Calculations on ordered CsCdAs0.5P0.5 [P4mm, No. 99] with r2SCAN+rVV10 yield an average Bader volume of Cs of 37.1 Å3, an average Bader volume of Cd of 20.4 Å3, an average Bader volume of As of 33.0 Å3 and an average Bader volume of P of 31.5 Å3. With r2SCAN, we obtain for Cu2Zn7Ga2 [C2/m, No. 12] a Cu 3d orbital occupancy per atom of 9.8, a Cu 3d-band center vs. EF (occupied states) of -4.00 eV, a Zn 3d orbital occupancy per atom of 10, a Zn 3d-band center vs. EF (occupied states) of -8.04 eV, a Ga 4s orbital occupancy per atom of 1.5 and a Ga 4s-band center vs. EF (occupied states) of -6.86 eV. Calculations on Fr2LiEuCl6 [Fm-3m] with r2SCAN+rVV10 yield a mean Bader charge on francium atoms of 0.88 e, a mean Bader charge on lithium atoms of 0.92 e, a mean Bader charge on europium atoms of 1.99 e and a mean Bader charge on chlorine atoms of -0.78 e. With r2SCAN, we obtain for HfNb2Au6 [R-3m] a calculated electronic band gap of 0.00 eV. With r2SCAN, we obtain for LaMgAu4Al2 [R-3m] a CIELAB lightness of 83, an a* (CIELAB colour) of 0.00, a b* value of 6 and a CIE 1976 a,b chroma of 6. Calculations on La2Ag [I4/mcm] with r2SCAN yield a width of the hyperbolic region of 0.00 eV and a mean imaginary part of the interband dielectric function from 800 to 2500 nm of 59. With r2SCAN, we obtain for ordered CuGa0.5Al0.5O2 [P-3m1, No. 164] a compression modulus of 182 GPa. Calculations on Co3Pt [Cmmm, No. 65] with r2SCAN yield a modulus of the Co atomic spin moment with SO coupling of 2.07 μB, a modulus of the Pt atomic spin moment with SO coupling of 0.35 μB and a total spin magnetization with SOC of 6.21 μB per formula unit.